Formula	Space group	System	Method	Remark	Result
ferroelectric LiNbO3	R3c	Pt_i	HSE	a lower state may be missing; spin-orbit coupling matters here, and is left out; less sure for a partly filled d or f shell; the host's gap is unsure; the guest may have taken a host atom's site; this method missed its lab check	E(0/−2) - E_VBM 4.43 eV; E_CBM - E(0/−2) 0.70 eV
HfO2 in the tetragonal P42/nmc phase with 6.25% strontium and 12.5% niobium substitution on the cation sublattice	-	no applied stress, one SQS realization with cell contents Hf26Nb4Sr2O64	GGA-PBEsol	not checked against measurements; the tetragonal cell is distorted, and is tetragonal only on average	direction-averaged optical permittivity 5.21
alpha-Al2O3	R-3c	Rh on Al's site, charge -2, spin 1, about C3 symmetry, nucleus: Al with 6 O at 1.81 to 2.08 Å, 2.75 Å from the atom with the most spin, mean of 3 alike	DD-PBE0 on HSE06 geometries	-	quadrupole coupling constant CQ(²⁷Al) -3.20 MHz; ∫(ρ↑ − ρ↓) dV over the atom's Voronoi cell -0.002 electrons
an O vacancy near the interface of Al-doped HfO2/SiO2 on Si(001)	-	0.8 Å into the amorphous SiO2 from interface 2, the first interface of SiO2 with HfO2, total charge 0, reaction: Si-Si + H2O → Si-OH + H-Si	RPBE + transition-state theory with a kT/h prefactor	one path at one site in one model; an end point may not be fully relaxed; not checked against measurements	log10 of the ZPE-corrected forward rate constant in s⁻¹ at 125 °C -5.2; log10 of the ZPE-corrected forward rate constant in s⁻¹ at 400 °C 2.4; log10(k_reverse [s⁻¹]) at 125 °C, incl. ZPE -16.6; log10(k_reverse [s⁻¹]) at 400 °C, incl. ZPE -4.3
reaction Ni(dmap)2* → Ni(CH3N(CH3)CH2C(CH3)O)(dmap)* + H* on Ni/Si-terminated NiSi(111) precovered with 7.8 Ni per nm²	-	1.54 nm² cell, dmap: 1-dimethylamino-2-propoxide	optB88-vdW//rev-vdW-DF2	the same calculation in rev-vdW-DF2 missed its lab check on clean surfaces' barriers; the barrier may be too high, as the path starts above the reactants' lowest state	ETS − EIS, with the adsorbed reactant as initial state 1.31 eV; apparent activation barrier, referenced to the gas-phase reactant -2.16 eV
amorphous mixed oxide of indium, gallium and zinc in the atomic proportions 3:2:1	-	In atom (bonded to 6 O; 2.60 Å from the defect) at interstitial H (charge -1; as a hydroxyl; nearest metals Ga at 2.6 Å, Ga at 2.6 Å, In at 2.6 Å, Ga at 2.6 Å and In at 2.7 Å)	HSE06 on r2SCAN geometries	such values missed their lab check, which had only other elements; a learned potential made the glass; it may ionize in a larger cell; metals trap two of the electrons, and in HSE06 such forms are almost never as stable as charge +1; the sign means little, as η is near 1	¹¹⁵In quadrupolar coupling constant C_Q 240 MHz
Zn at the Σ11 (332)[1-10] symmetric tilt grain boundary in fcc Cu	-	one solute atom per 1.20 nm²	r²SCAN	this method missed its lab check	segregation energy at the most stable site, relative to a substitutional site in bulk Cu (negative = favorable segregation) -0.13 eV
O/Si0.5Ge0.5(100)-p(2×2) (buckled dimers) at 0.8 O nm⁻², from the clean surface	-	1.23 nm² supercell	r2SCAN+rVV10	a rebuilt layer, which a real surface needn't reach; one random arrangement of the alloy	no. of broken back bonds (whole cell) 1
wurtzite AlN	-	B_Al–N_i, charge +2, spin 1/2, about Cs symmetry, nucleus: N with 1 B at 1.47 Å and 3 Al at 1.91 to 2.05 Å, 2.38 Å from the atom with the most spin, mean of 2 alike	r2SCAN on HSE06 geometries	-	¹⁴N nuclear quadrupole coupling constant -1.47 MHz; ∫(ρ↑ − ρ↓) dV over the atom's Voronoi cell 0.032 electrons
initially bare Mo(211), after adsorbing 2.1 N per nm²	-	0.97 nm² cell	r2SCAN+rVV10	its electronic state is in doubt; r2SCAN+rVV10's magnetism here may be an artefact; this method missed its lab check on level shifts	φ 4.26 eV; ΔΦ relative to the unmodified surface 0.07 eV
F2 adsorbed on W(110), with half a layer of O in threefold hollows (2×1)	-	coverage 0.88 per nm², reacted: split into 2 × F (on W), 1 F-F bond opened	RPBE	not checked against measurements	E_ads for reactive adsorption from the gas phase (negative if exothermic) -6.84 eV
amorphous-phase GeS2	-	reaction Ge-S + H2S → Ge-SH + H-S of one molecule with one Ge-S bond, for the bond with the lowest-lying transition state identified	r2SCAN on r2SCAN+rVV10 geometries	barely checked against measurements; a learned potential made the glass; probably about 0.2 eV too low, to judge by coupled cluster on molecules; the attacked bond doesn't fully break	Ea (from the molecule's lowest state next to the bond) 0.82 eV
O at an interstitial site near the interface between (001)-oriented silicon and its SiO2 overlayer in model 3	-	depth of 2.4 Å in amorphous SiO2 from interface 1, 2 Si neighbor(s) in charge state 0, 2 Si neighbor(s) in charge state -2	r²SCAN	one site in one model; the defect moves or rebonds away from this site; its depth differs with its charge; the same calculation in HSE06 missed its lab check	(0/-1) charge transition level above the Si VBM 0.02 eV; (-1/-2) charge transition level above the Si VBM 0.72 eV
monoclinic HfO2	P2_1/c	Sn_Hf–O_i, charge +1, spin 1/2, about C1 symmetry, nucleus: Sn with 7 O at 2.03 to 2.40 Å, part of the defect, 2.84 Å from the atom with the most spin	HSE	-	∫(ρ↑ − ρ↓) dV over the atom's Voronoi cell 0.002 electrons; p-projected spin magnetization within the atom's PAW sphere 0.001 electrons; d-projected spin magnetization within the atom's PAW sphere 0.001 electrons
missing O atom near the interface of amorphous La2O3 with amorphous SiO2	-	6.1 Å from interface 1 in a-La2O3, coordinated by 4 La	TASK	one site in one model; shallow levels aren't counted; a nearby site is lower; a lower state of another sort isn't counted; includes a wider rearrangement of the stack; a lower structure may be missing	stable defect charge at EF − EV = 0, with EV that of a-La2O3 2 e; stable charge state with the Fermi level at the conduction band minimum of a-La2O3 -1 e
amorphous SiO2 with 4.1 OH groups/nm²	-	C atom (in a molecule with no bond to the surface; bonded to 2 H and 2 C; one of 2 alike) of intact adsorbed BuOH, surface coverage 0.69 nm⁻²	PBEsol ΔSCF on r2SCAN+rVV10 geometries	not checked against measurements; one small patch, and a learned potential made the glass; the surface is metastable, as it has a lower form	core-level C 1s binding-energy shift (relative to C bonded to 2 H and 2 C in gaseous BuOH, a mean over 2 such atoms) -0.80 eV
wurtzite AlN with 16.7% Mg and 16.7% Si on the cation sublattice	-	ε = -3% (biaxial), (0001) film, Al32Mg8Si8N48 SQS supercell, collective wurtzite-to-wurtzite inversion via the layered-hexagonal geometry	GGA-PBEsol	not checked against measurements	polarisation switching barrier 615.0 meV per formula unit; end-point energy difference of the switching path (final minus initial) at fixed dopant arrangement 0.5 meV per formula unit; spontaneous polarization Ps (half the switched charge along c) 148.5 μC/cm²
IrCl3 adsorbed on Si-terminated IrSi(011) (axes b < a < c) precovered with 7.6 CH3 per nm²	-	1.57 nm² cell	optB88-vdW//rev-vdW-DF2	the same calculation in rev-vdW-DF2 missed its lab check on clean surfaces; the layer rearranges into a higher form than its reference, and a lower one may exist; it may split as it lands	adsorption energy E_ads (negative = bound) -2.25 eV
otherwise H-covered Si(110)	-	those unreacted Si-H bonds that were held in place (7 per cell) around the step AsH3(g) → AsH2* + H* (at two bonded surface atoms (bare Ge and bare Ge)), 1.3 nm² cell	finite-field PBEsol	not checked against measurements; each bond is taken as a local mode	integrated molar absorption coefficient summed over their IR stretching bands (before the step, field normal to the surface) 48 km/mol
amorphous mixed oxide of indium, gallium and zinc in the atomic proportions 1:3:6	-	O atom (bonded to 2 Ga and 1 Zn at 1.82 to 2.10 Å), melt-quench model no. 5, without defects	r²SCAN	such values missed their lab check; a learned potential made the glass	¹⁷O quadrupolar coupling constant C_Q 6.15 MHz; electric-field-gradient (EFG) asymmetry η 0.19
gallium zinc oxide (amorphous, 1 Ga per 5 Zn)	-	Zn atom (bonded to 4 O; 2.58 Å from the defect) at interstitial H (charge +1; as a hydroxyl; nearest metals Zn at 2.4 Å, Zn at 2.5 Å, Zn at 2.6 Å, Zn at 2.6 Å and Ga at 2.8 Å)	r²SCAN	not checked against measurements; a learned potential made the glass; without the cell's charged background, about 0.2 eV higher per unit of positive charge; with the core hole its sign may differ	initial-state Zn 1s core-level binding energy shift relative to the Zn average in the defect-free film -0.07 eV; Zn 1s binding energy shift in the initial-state approximation, relative to the same atom without the defect 0.46 eV
pristine TiN(100)	-	N atom (in C6H18N3Zr; bonded to 2 C and Zr, and to Ti of the surface; one of 2 alike) of the adsorbed product of the step Zr(NMe2)4 → Zr(NMe2)3* + NMe2*, surface coverage 0.86 nm⁻²	RPBE ΔSCF on r2SCAN+rVV10 geometries	its lab check passed, but had no case like this; the program warned about the relaxation's electronic state; the product may have lower forms; the hole is probably overscreened in this small cell	N 1s binding energy (referenced to the Fermi level, calibrated to one measured line) 399.07 eV; N 1s binding energy shift relative to the substrate peak 1.85 eV
zinc at the coincidence-lattice interface of iridium (111) with the nitrogen-terminated (111) face of TiN	-	1 solute per 1.02 nm², 16:13 surface unit cell match, twist angle 13.9°, TiN strain 0.8% and 0.8%	r²SCAN	not checked against measurements; an idealized interface, with no sites tried inside the TiN	fracture-surface segregation energy of a solute from a substitutional site in bulk Ir to the TiN fracture surface, negative if bound -0.19 eV
cleavage of the Si-N bond in SiH3-NHSiH3 (a model cluster for hydrogen-rich silicon nitride or polysilazane) by aqueous H3PO4	-	explicit solvation by 3 further H2O, 1 mol dm⁻³ etchant, by an associative mechanism	r2SCAN-D4/SMD//B3LYP-D4	this method missed its lab check; the change with temperature is unreliable; rough, as its top isn't a saddle; ωB97M-V's Si-N barriers are far below those from measured etch rates	log10 of the reaction rate per bond in 1/s from the Eyring equation at 80 °C with 1 M etchant 3.4; log10 of the reaction rate per bond in 1/s from the Eyring equation at 160 °C with 1 M etchant 3.3